Calculated properties

Formula & Space group & Functional & Result \\
\hline
Rb2SiBrCl5 & I4mm & r2SCAN+rVV10 & mn* parallel to the (001) plane 0.57 m_e; effective mass of electrons along the crystallographic c axis 0.49 m_e \\
GaFeU & P-62m & r²SCAN & Vzz(Ga) -2.84 ×10²¹ V/m²; electric field gradient asymmetry η at the gallium nucleus 0.42; absolute value of the nuclear quadrupole coupling constant of gallium 11.7 MHz; highest NQR transition frequency for Ga 6.04 MHz \\